Calculated properties

We ran OFR2 on SnMgSe₂ in No. 26 (remark: doubtful: it includes the strain energy of another functional's geometry) and found that its heat of formation is -0.76 eV/atom.
When Ta₂Pt₃ in No. 71 is calculated with r2SCAN, the heat of formation is -0.74 eV/atom.
When Ni9AuSn2 in P-3m1 is calculated with MACE-MPA-0 (machine-learned potential), the heat of formation is -0.03 eV/atom.
We ran r²SCAN+SOC on Hf₂Zn₃Si in No. 69 (remark: doubtful: it includes the strain energy of another functional's geometry) and found that its heat of formation is -0.39 eV/atom.
When Zr₂FeCo in No. 123 is calculated with MACE-MPA-0 (machine-learned potential), the heat of formation is -0.24 eV/atom.
We ran LDA on C₇H₄Br₂O in No. 11 (remark: doubtful: it includes the strain energy of another functional's geometry) and found that its heat of formation is -0.08 eV/atom.
When SrZrNi₂Sb₂ in No. 160 is calculated with LDA, the heat of formation is -0.65 eV/atom.
We ran SevenNet-0 (machine-learned potential) on Ti₂Co₃Ge in No. 194 and found that its heat of formation is -0.52 eV/atom.
We ran r2SCAN on Ag5Se2Cl in C2/m and found that its heat of formation is -0.22 eV/atom.
When PtPd2Ga in Fmmm is calculated with PET-MAD-S 1.6 (machine-learned potential), the heat of formation is -0.51 eV/atom.
We ran r2SCAN on TlBiSTe in No. 160 and found that its heat of formation is -0.41 eV/atom.
When Cr₂Rh₃Cu in No. 123 is calculated with SevenNet-0 (machine-learned potential), the heat of formation is -0.10 eV/atom.
When BeZn₃Se₄ in No. 121 is calculated with PET-MAD-S 1.6 (machine-learned potential), the heat of formation is -0.89 eV/atom.
We ran LAK on Cd₅SSe₃Te in No. 107 (remark: doubtful: it includes the strain energy of another functional's geometry) and found that its heat of formation is -0.59 eV/atom.
We ran LDA on HfPt₂SSe₅ in No. 156 (remark: doubtful: it includes the strain energy of another functional's geometry) and found that its heat of formation is -0.71 eV/atom.
When Mg₃LaPr₂Ag₃ in No. 38 is calculated with PBEsol, the heat of formation is -0.20 eV/atom.
We ran LDA on Li₂Ni₃As in No. 166 (remark: doubtful: it includes the strain energy of another functional's geometry) and found that its heat of formation is -0.32 eV/atom.
When W₃S₅Se in No. 156 is calculated with HSE06+D3(BJ) (remark: doubtful: it includes the strain energy of another functional's geometry), the heat of formation is -0.91 eV/atom.
When Fe5Pd in P-3m1 is calculated with r2SCAN, the heat of formation is 0.06 eV/atom.
When Nb₃Ir₃Ge₂Si in No. 189 is calculated with r2SCAN (remark: doubtful: it includes the strain energy of another functional's geometry), the heat of formation is -0.62 eV/atom.
We ran LDA on SrBeSi in No. 62 (remark: doubtful: it includes the strain energy of another functional's geometry) and found that its heat of formation is -0.26 eV/atom.
When TaSn₄S₇Se₃ in No. 156 is calculated with MS0 (remark: doubtful: it includes the strain energy of another functional's geometry), the heat of formation is -0.46 eV/atom.
We ran PBEsol on Rb₂KAg₃Sb₂ in No. 166 and found that its heat of formation is -0.29 eV/atom.
We ran TM on Ge₅C₃ in No. 115 (remark: doubtful: it includes the strain energy of another functional's geometry) and found that its heat of formation is 1.02 eV/atom.